Calculated properties

Compound; Case; Theory; Remark; Ga 1s binding energy shift in the initial-state approximation, relative to the Ga mean in the pristine film [eV]; Initial-state Ga 1s core-level binding energy shift relative to the same atom in the defect-free structure [eV]
amorphous ternary oxide containing gallium and zinc in a mole ratio of 5 to 1; "Ga atom (bonded to 4 O; 3.89 Å from the defect) at interstitial H (charge -1; as H on metal; nearest metals Ga at 1.5 Å, Zn at 2.1 Å, Ga at 2.5 Å, Ga at 2.8 Å and Ga at 2.9 Å)"; r2SCAN; "not checked against measurements; a learned potential made the glass; usually not the lowest form at this charge; without the cell's charged background, about 0.2 eV higher per unit of positive charge; with the core hole its sign may differ"; -0.39; -0.28